DFT results

Zr interstitial migration in silicon (singly positive, unpaired electrons: 3) was studied in RPA+ on r2SCAN's orbitals (remark: If the spin changes on the way, to 1 unpaired electrons, the barrier in r2SCAN could be as low as 2.15 eV; If the spin changes on the way, to 1 unpaired electrons, the barrier in HSE06 could be as low as 2.20 eV; r2SCAN's gap at that k-point is only 0.46 eV in one structure, and the RPA is unsure at small gaps), where its E$_m$ (3D) equals 2.62 eV.
Within RPA+ on HSE06's orbitals, He interstitial migration in aluminum nitride (net charge 0) (remark: this method missed its lab check) is found to have a ΔE$_m$ ([0 0 1] direction) of 1.79 eV.